Q: What does DFT-r2SCAN give for the (001) surface of GdRu2Ge2 in I4/mmm (ending in half a plane of Gd over Ge)?
A: The vertical relaxation of surface gadolinium (negative towards the centre of the slab) is -0.54 Å.

Task: estimate the r²SCAN+U result for a monoclinic Mn<sub>4</sub>Sr<sub>7</sub>O<sub>12</sub>(011) slab in No. 14 (terminated by half a plane of O over O).
Answer: vertical relaxation of surface oxygen (negative towards the centre of the slab) -1.37 Å

Task: estimate the r²SCAN+rVV10 result for a monoclinic SnY<sub>2</sub>Te<sub>4</sub>(40-1) slab in No. 12 (terminated by half a plane of Sn over Te).
Answer: vertical relaxation of surface tin (negative towards the centre of the slab) -0.27 Å

Task: estimate the DFT-r2SCAN result for a hexagonal lanthanum fluoride selenide(10-11) slab in No. 194 (terminated by half a plane of Se over F).
Answer: vertical relaxation of surface selenium (negative towards the centre of the slab) -0.19 Å

Q: What does DFT-r2SCAN give for an orthorhombic CaB<sub>3</sub>O<sub>6</sub>H(100) slab in No. 33 (terminated by O over H)?
A: The vertical relaxation of surface oxygen (negative towards the centre of the slab) is -0.15 Å.

Task: estimate the DFT-r2SCAN result for a monoclinic NbCa<sub>2</sub>N<sub>3</sub>(20-1) slab in No. 15 (terminated by N over Ca<sub>2</sub>NbN).
Answer: vertical relaxation of surface nitrogen (negative towards the centre of the slab) -0.10 Å

Task: estimate the DFT-r2SCAN result for a monoclinic Ag<sub>2</sub>Ca<sub>3</sub>Sr<sub>2</sub>(001) slab in No. 12 (terminated by half a plane of Ca over Sr).
Answer: vertical relaxation of surface calcium (negative towards the centre of the slab) -0.15 Å

Q: What does DFT-r2SCAN give for a tetragonal MnLaSi(001) slab in No. 129 (terminated by La over Si)?
A: The vertical relaxation of surface lanthanum (negative towards the centre of the slab) is -0.07 Å.

Task: estimate the DFT-r2SCAN result for an α-thallium(0001) slab (terminated by Tl over Tl).
Answer: vertical relaxation of surface thallium (negative towards the centre of the slab) -0.06 Å

Q: What does r²SCAN+rVV10 give for an orthorhombic SnInAg<sub>2</sub>S<sub>4</sub>(110) slab in No. 31 (terminated by Sn over S)?
A: The vertical relaxation of surface tin (negative towards the centre of the slab) is 0.21 Å.

Q: What does DFT-r2SCAN give for the (010) surface of Fe3N in C2221 (ending in N over 2 Fe)?
A: The vertical relaxation of surface nitrogen (negative towards the centre of the slab) is -0.05 Å.

Task: estimate the DFT-r2SCAN result for a tetragonal Cu<sub>2</sub>SrAs<sub>2</sub>(001) slab in No. 139 (terminated by half a plane of Sr over As).
Answer: vertical relaxation of surface strontium (negative towards the centre of the slab) -0.50 Å

Q: What does DFT-r2SCAN give for a cubic Pd<sub>2</sub>MnAs(110) slab in No. 225 (terminated by Pd2MnAs over Pd2MnAs)?
A: The vertical relaxation of surface manganese (negative towards the centre of the slab) is 0.07 Å, the vertical relaxation of surface palladium (negative towards the centre of the slab) is -0.10 Å and the vertical relaxation of surface arsenic (negative towards the centre of the slab) is -0.03 Å.

Q: What does DFT-r2SCAN give for the (100) surface of BaPdSi in P213 (ending in Pd over Ba)?
A: The vertical relaxation of surface palladium (negative towards the centre of the slab) is -0.23 Å.

Q: What does DFT-r2SCAN give for an orthorhombic SnCaBa(101) slab in No. 62 (terminated by BaSn over Ba)?
A: The vertical relaxation of surface tin (negative towards the centre of the slab) is -0.26 Å and the vertical relaxation of surface barium (negative towards the centre of the slab) is 0.16 Å.

Q: What does DFT-r2SCAN give for the (110) surface of LaRh3Si2 in Imma (ending in half a plane of Rh over Si)?
A: The vertical relaxation of surface rhodium (negative towards the centre of the slab) is -0.33 Å.

Task: estimate the DFT-r2SCAN result for a monoclinic calcium titanium silicate(110) slab in No. 15 (terminated by O over CaSiO).
Answer: vertical relaxation of surface oxygen (negative towards the centre of the slab) -0.35 Å

Q: What does DFT-r2SCAN give for a tetragonal Ag<sub>4</sub>ScY<sub>3</sub>(110) slab in No. 123 (terminated by Ag4ScY3 over Ag4ScY3)?
A: The vertical relaxation of surface yttrium (negative towards the centre of the slab) is 0.07 Å, the vertical relaxation of surface scandium (negative towards the centre of the slab) is -0.20 Å and the vertical relaxation of surface silver (negative towards the centre of the slab) is -0.21 Å.

Task: estimate the DFT-r2SCAN result for a monoclinic V<sub>2</sub>Mg<sub>2</sub>CuO<sub>8</sub>(101) slab in No. 14 (terminated by O (out of CuO<sub>2</sub>) over MgO, half a plane of O, V, O, CuO (out of CuO<sub>2</sub>), O, V, MgO and 2 O).
Answer: vertical relaxation of surface oxygen (negative towards the centre of the slab) -0.15 Å

Task: estimate the DFT-r2SCAN result for an orthorhombic BeZnSe<sub>2</sub>(010) slab in No. 26 (terminated by ZnSe over Be).
Answer: vertical relaxation of surface selenium (negative towards the centre of the slab) 0.17 Å and vertical relaxation of surface zinc (negative towards the centre of the slab) -0.52 Å

Q: What does DFT-r2SCAN give for the (001) surface of Ta6S in C2/c (ending in TaS over Ta)?
A: The vertical relaxation of surface tantalum (negative towards the centre of the slab) is -0.27 Å and the vertical relaxation of surface sulfur (negative towards the centre of the slab) is 0.12 Å.

Task: estimate the DFT-r2SCAN result for a tetragonal Sn<sub>2</sub>ZnBeAs<sub>4</sub>(101) slab in No. 121 (terminated by half a plane of Zn over As).
Answer: vertical relaxation of surface zinc (negative towards the centre of the slab) -0.91 Å

Task: estimate the r²SCAN+U result for an olivine iron phosphate(101) slab (terminated by 2 O over O).
Answer: vertical relaxation of surface oxygen (negative towards the centre of the slab) -0.07 Å

Task: estimate the DFT-r2SCAN result for a β-bismuth tetratitanate(40-3) slab (terminated by O over O and O).
Answer: vertical relaxation of surface oxygen (negative towards the centre of the slab) 0.07 Å

Task: estimate the DFT-r2SCAN result for a triclinic BiAg<sub>6</sub>F<sub>12</sub>(001) slab in No. 2 (terminated by F over Ag and F).
Answer: vertical relaxation of surface fluorine (negative towards the centre of the slab) -0.89 Å

Task: estimate the r²SCAN+rVV10 result for the (001) surface of AuI in P42/ncm (ending in I over 2 Au).
Answer: vertical relaxation of surface iodine (negative towards the centre of the slab) 0.01 Å

Task: estimate the DFT-r2SCAN result for the (10-2) surface of K6Ti2O7 in P21/c (ending in KO over K).
Answer: vertical relaxation of surface oxygen (negative towards the centre of the slab) -0.03 Å and vertical relaxation of surface potassium (negative towards the centre of the slab) 0.02 Å

Q: What does DFT-r2SCAN give for a triclinic SnPdAg<sub>2</sub>F<sub>8</sub>(010) slab in No. 2 (terminated by Ag over F)?
A: The vertical relaxation of surface silver (negative towards the centre of the slab) is -1.00 Å.

Task: estimate the DFT-r2SCAN result for a tetragonal Pb<sub>2</sub>Pd(211) slab in No. 140 (terminated by Pd over Pb).
Answer: vertical relaxation of surface palladium (negative towards the centre of the slab) -0.55 Å

Task: estimate the DFT-r2SCAN result for an orthorhombic NiCeGe<sub>2</sub>(131) slab in No. 63 (terminated by Ni over Ge).
Answer: vertical relaxation of surface nickel (negative towards the centre of the slab) -0.61 Å

Task: estimate the DFT-r2SCAN result for the (110) surface of rock-salt YbS in Fm-3m (ending in YbS over YbS).
Answer: vertical relaxation of surface ytterbium (negative towards the centre of the slab) -0.14 Å and vertical relaxation of surface sulfur (negative towards the centre of the slab) 0.03 Å

Q: What does r²SCAN+rVV10 give for a monoclinic C<sub>8</sub>H<sub>10</sub>Cl<sub>2</sub>MnN<sub>4</sub>O<sub>2</sub>(100) slab in No. 15 (terminated by H over C)?
A: The vertical relaxation of surface hydrogen (negative towards the centre of the slab) is -0.12 Å.